r2SCAN+rVV10 gives the reaction SiHCl2* → SiHCl* + Cl* (decomposition of an adsorbed fragment; the group's Cl moves to a surface Ge atom that is bonded to its site, and its Si atom bonds to a surface Ge atom that is bonded to its site) at neighbouring atoms of two dimers in one row (Ge-SiHCl2 and Ge-H) on clean Ge(001)-(2×1) apart from the reaction site (2.56 nm² supercell) (remark: a state with two lone dangling bonds may have a lower, spin-polarized form; the reference surface relaxed to a lower form) a ΔE_ZPE of the reaction of -0.01 eV.
r2SCAN+rVV10 predicts that the reaction Ti-O + HCl → Ti-Cl + H-O of one molecule with one Ti-O bond in SrTiO3 (amorphous) (local environment of one typical 2.12 Å bond: 5 O around the attacked Ti, 2 Ti and 2 Sr around the departing O, with angles of 97°, 100° and 134° to the bond at the latter) (remark: a learned potential made the glass; other bonds change too; the molecule falls apart with no barrier) has a ΔZPE of reaction (vs. free molecule + bare glass) of 0.17 eV.
r2SCAN+rVV10 gives the reaction Si-O + HCl → Si-Cl + H-O of one molecule with one Si-O bond in Hf2Si2O5N2 (amorphous) (one scissile bond (1.58 Å, chosen for a low TS), attacked Si center bound to 4 O, leaving-group O to 1 Si and 1 Hf at 139° to the scissile bond) (remark: a learned potential made the glass; other bonds change too; the molecule splits at another bond first; the attacked bond doesn't fully break) a ΔZPE of reaction (vs. free molecule + bare glass) of 0.15 eV.
r2SCAN+rVV10 gives the reaction O-Sn(iPr)(NMe2)2* + H2O → O-Sn(iPr)(NMe2)(OH)* + HNMe2 (co-reactant's ligand exchange; following O-H* + Sn(iPr)(NMe2)3 → O-Sn(iPr)(NMe2)2* + HNMe2; the grafted Sn is bonded to one O and two OH of the surface) on hydroxylated β-Ga2O3(010) with a terminal-OH coverage of 5.8 per nm² and a bridging-OH coverage of 5.8 per nm² (1.37 nm² supercell) (remark: other bonds change too; the reference surface relaxed to a lower form) a ΔZPE of reaction (separated reactants → separated products) of 0.12 eV.
r2SCAN+rVV10 predicts that the etch step *ReF4 + *F → ReF5(g) (the Re is an adatom, and takes F from the terrace) on Re(0001) with 8.6 F/nm² on the terrace (1.05 nm² supercell) (remark: the open-shell product is less sure; the reference surface relaxed to a lower form; the surface rearranged as it relaxed) has a ZPE correction to ΔEr to the separated products of 0.00 eV.
r2SCAN+rVV10 predicts that the etch step *Ir + *OH + HF(g) → *Ir-F + H2O(g) (HF turning OH into H2O; once the site has reacted with 1 HF) on clean IrO2(110) surface (1.20 nm² supercell) (remark: a structure isn't fully relaxed; other bonds change too) has a ΔZPE of reaction (separated reactants → separated products) of -0.05 eV.
r2SCAN+rVV10 gives the reaction SiH4 → SiH3* + H* (dissociative adsorption) on bare Nb(110) surface (1.23 nm² supercell) a change in the product's energy relative to the separated reactants on including ZPE of -0.02 eV.
r2SCAN+rVV10 gives the ligand transfer F* + Si(CH3)4 → CH3* + SiF(CH3)3, which hands CH3 to a top Pb atom (originally bonded to 7 F) on (111) crystal plane of beta-phase PbF2, as a surface (1.35 nm² supercell) (remark: a surface atom is also pulled from its site; may include a rearrangement of the surface) a ΔZPE of reaction (separated reactants → separated products) of 0.00 eV.
r2SCAN+rVV10 predicts that the etch step (*Si)2SiF2 + Br(g) → (*Si)SiBrF2 + *Si• (Br• breaking the Si-Si back bond; once the site has reacted with 1 F2) on Si(111) with one F on each top Si atom (1.15 nm² supercell) (remark: an adsorbed atom starts beneath the surface; the path was followed in a higher electronic state; without the halogen atom's spin-orbit coupling) has a zero-point correction to ΔEr, infinitely separated reactants to product of 0.01 eV.
r2SCAN+rVV10 predicts that the reaction Si-C + CH3OH → Si-OCH3 + H-C of one molecule with one Si-C bond in H-containing amorphous SiBCN (8 at.% H, simulated as Si28B24N54C8H10) (attack on Si bonded to 3 N and 1 C, cleaving one 1.93 Å bond to C that carries 2 B and 2 Si, at 95°, 112° and 129° to that bond, site chosen for low TS energy) (remark: the glass is a bond-switching model; other bonds change too; this glass's gap and easiest reactions may be those of defects) has a ΔZPE of reaction (vs. free molecule + bare glass) of 0.11 eV.
r2SCAN+rVV10 gives the reaction Al-O + HBr → Al-Br + H-O of one molecule with one Al-O bond in amorphous Al3O3N (at one 1.93 Å bond picked for a low product, with the attacked Al bonded to 5 O, and the leaving O to 3 Al at angles of 113° and 124° to the bond) (remark: a learned potential made the glass; other bonds change too; the molecule falls apart with no barrier) a ΔZPE of reaction (vs. free molecule + bare glass) of 0.19 eV.
r2SCAN+rVV10 predicts that the reaction SiH3* → SiH2* + H* (decomposition of an adsorbed fragment; the group's H moves to a surface Si atom that is three or more bonds from its site) at the two atoms of one dimer (Si-SiH3 and Si-H) on otherwise clean Si(001)-(2×1) with one C substituent in the nearest equivalent top site unbonded to the site (2.36 nm² supercell) (remark: a bare dimer is flat rather than buckled in some state) has a ΔE_ZPE of the reaction of -0.04 eV.
r2SCAN+rVV10 predicts that the reaction Si2Cl6 → SiCl3* + SiCl3* (dissociative adsorption; SiCl3 = trichlorosilyl) on bare GaN(10-10) (0.99 nm² cell) has a ZPE correction to ΔEr, separated reactants → product of 0.03 eV.
r2SCAN+rVV10 gives the reaction Ge-O + HBr → Ge-Br + H-O of one molecule with one Ge-O bond in GeO2 (amorphous) (one typical bond, r = 1.74 Å, θ(Ge–O–Ge) = 127°, nearest neighbors of attacked Ge: 4 O, of leaving O: 2 Ge) (remark: a learned potential made the glass; the attacked bond doesn't fully break) a ΔZPE of reaction (vs. free molecule + bare glass) of 0.16 eV.
r2SCAN+rVV10 gives the ligand transfer Cl* + Htfac → tfac* + HCl (tfac = trifluoroacetylacetonate), which hands tfac to a top Hf atom (originally bonded to 4 O and 3 Cl) on chlorinated monoclinic HfO2(-111), with 9.2 Cl per nm² (1.31 nm² cell) (remark: a far lower form of the product probably exists; includes the strain of a crowded layer) a ΔZPE of reaction (separated reactants → separated products) of -0.12 eV.
r2SCAN+rVV10 predicts that the etch step *RuF4 + *F → RuF5(g) (the Ru is an adatom, and takes F from the terrace) on RuAl(110) with 9.0 F per nm² on its terrace (1.00 nm² cell) (remark: other bonds change too; r2SCAN+rVV10's magnetism here may be an artefact; the initial surface has a lower form; the open-shell product is less sure) has a ZPE correction to ΔEr to the separated products of -0.04 eV.
r2SCAN+rVV10 gives the reaction NH2N(CH3)2(g) → NH2* + N(CH3)2* (dissociative adsorption; NH2 goes to the N rest atom and N(CH3)2 to the Al adatom) at an adatom and the nearest rest atom (bare Al and bare N) on clean (2×2)-reconstructed AlN(000-1) with aluminum adatoms (1.00 nm² supercell) (remark: a state may be no true minimum) a change in the product's energy relative to the separated reactants on including ZPE of -0.02 eV.
r2SCAN+rVV10 gives the reaction Hf-O + HCl → Hf-Cl + H-O of one molecule with one Hf-O bond in amorphous HfAl2O5 (at one 2.11 Å bond picked as typical, with the attacked Hf bonded to 7 O, and the leaving O to 2 Al and 1 Hf at angles of 100° and 101° to the bond) (remark: a learned potential made the glass; other bonds change too; the molecule falls apart with no barrier; the attacked bond doesn't fully break) a ΔZPE of reaction (vs. free molecule + bare glass) of 0.17 eV.
r2SCAN+rVV10 predicts that the etch step (*O)SiCl3 + HCl(g) + H2O(g) → *OH + H2O(g) + SiCl4(g) (HCl breaking the last Si-O back bond, with H2O as the proton's relay; once the site has reacted with 2 HCl) on α-cristobalite SiO2(101) at a single-silanol coverage of 4.9 groups/nm² (cell area 1.63 nm²) has a ΔZPE of reaction (isolated reactants to isolated products) of 0.11 eV.
r2SCAN+rVV10 predicts that the reaction Si-O + HBr → Si-Br + H-O of one molecule with one Si-O bond in MgSiO3 (amorphous) (at one 1.66 Å bond picked for a low transition state and for a low product, with the attacked Si bonded to 4 O, and the leaving O to 1 Si and 2 Mg at angles of 93° and 115° to the bond) (remark: a learned potential made the glass; other bonds change too; the molecule splits at another bond first; the attacked bond doesn't fully break; counted from a lower form of the glass) has a ΔZPE of reaction (vs. free molecule + bare glass) of 0.16 eV.
r2SCAN+rVV10 gives the ligand transfer F* + AlH(CH3)2 → H* + AlF(CH3)2, which hands H to a top La atom (originally bonded to 9 F) on LaF3(0001) (1.33 nm² cell) (remark: other bonds change too) a ΔZPE of reaction (separated reactants → separated products) of 0.01 eV.
r2SCAN+rVV10 gives the reaction Al-O + HCl → Al-Cl + H-O of one molecule with one Al-O bond in LaAlO3 (amorphous) (at one typical 1.79 Å bond of the attacked AlO4 unit, leaving O shared by 2 Al and 1 La, its other bonds at 93° and 126° to this one) (remark: a learned potential made the glass; other bonds change too; the molecule falls apart with no barrier; the attacked bond doesn't fully break) a ΔZPE of reaction (vs. free molecule + bare glass) of 0.16 eV.
r2SCAN+rVV10 predicts that the reaction SiHCl2* → SiCl2* + H* (decomposition of an adsorbed fragment; the group's H moves to a surface Ge atom that is two bonds from its site) at the two atoms of one dimer (Ge-SiHCl2 and Ge-H) on (001)-(2×1) surface of Si with a Ge surface layer one atom thick, clean away from the reaction site (2.36 nm² supercell) (remark: a bare dimer is flat rather than buckled in some state; the reference surface relaxed to a lower form) has a ΔE_ZPE of the reaction of -0.03 eV.
r2SCAN+rVV10 predicts that the reaction SiH3(NiPr2) → SiH3* + NiPr2* (dissociative adsorption) on bare Ta(110) surface (1.23 nm² supercell) (remark: other bonds change too) has a change in the product's energy relative to the separated reactants on including ZPE of -0.13 eV.